First-principles data

At the SevenNet-0 (machine-learned potential) level, a selenium-for-sulfur substitution in Sc2SbS in R-3m, no. 166 (on 1 of 7 sublattice sites) shows a substitution energy of 0.32 eV.
At the r2SCAN level, a fluorine-for-oxygen substitution (site 6 of 7) in PbZr3O7 in P2_1/m, no. 11 (on 1 of 28 sublattice sites) shows a substitution energy of 1.71 eV.
At the r2SCAN level, a mercury-for-copper substitution in CuHf2Bi3 in P-4m2, no. 115 (on 1 of 4 sublattice sites) shows a substitution energy of -0.18 eV.
At the r2SCAN level, Cu substituting for Ni in Co2Pd3Ni in Cm (1 in 6) (remark: doubtful: the cells may differ in a second way, such as a distortion that only some of them made, so their differences needn't come from the stated change) shows a substitution energy of -0.05 eV.
According to r²SCAN+D3(BJ), a boron-for-carbon substitution (next to 3 Nb and 3 Zr) in ZrNb3Al2C2 in P3m1, no. 156 (on 1 of 8 sublattice sites) (remark: doubtful) has a substitution energy of 0.91 eV.
At the LDA level, a sulfur-for-antimony substitution (site 1 of 7) in ordered In0.875Ga0.125As0.125Sb0.875 in Cm, no. 8 (on 1 of 21 sublattice sites) (remark: doubtful: it includes the strain energy of another functional's geometry) shows a substitution energy of -0.57 eV.
At the PET-OMat-S (machine-learned potential) level, a titanium-for-manganese substitution in MnFeCo2Ni4 in C2/m, no. 12 (on 1 of 4 sublattice sites) shows a substitution energy of -0.93 eV.
According to r²SCAN+rVV10, a chromium-for-germanium substitution in chalcopyrite ZnGeAs2 (on 1 of 8 sublattice sites) has a substitution energy of 0.85 eV.
According to SevenNet-0 (machine-learned potential), a silicon-for-antimony substitution (8-fold site) in Nb2AlSb3 in P-4m2, no. 115 (on 1 of 24 sublattice sites) has a substitution energy of -0.90 eV.
According to WC, Bi substituting for As (site 2 of 2) in B5P2As2Sb in R3m (1 in 6) (remark: doubtful: it includes the strain energy of another functional's geometry) has a substitution energy of 2.27 eV.
At the r2SCAN level, Br substituting for I (site 2 of 2) in a sheet of Bi2STeI2 (1 in 12) shows a substitution energy of -0.34 eV.
According to SG4, a mercury-for-zinc substitution (next to 12 Zn) in TaZn7 in Fm-3m, no. 225 (on 1 of 28 sublattice sites) has a substitution energy of 0.34 eV.
According to LDA, a niobium-for-tantalum substitution in K2TaRuO6 in Fm-3m, no. 225 (on 1 of 4 sublattice sites) (remark: not the ground state; doubtful: it includes the strain energy of another functional's geometry) has a substitution energy of 0.66 eV.
According to r²SCAN+SOC, a gallium-for-germanium substitution (site 1 of 6) in Ge11Si in C2, no. 5 (on 1 of 44 sublattice sites) (remark: doubtful: it includes the strain energy of another functional's geometry) has a substitution energy of -0.08 eV.
At the AM05 level, Sb substituting for Se (site 4 of 4) in Mg3Pb4S3Se4 in Cm (1 in 12) (remark: doubtful: it includes the strain energy of another functional's geometry) shows a substitution energy of 2.25 eV.
According to r2SCAN, a zinc-for-titanium substitution in TiCu2Al in Fm-3m, no. 225 (on 1 of 8 sublattice sites) has a substitution energy of 1.06 eV.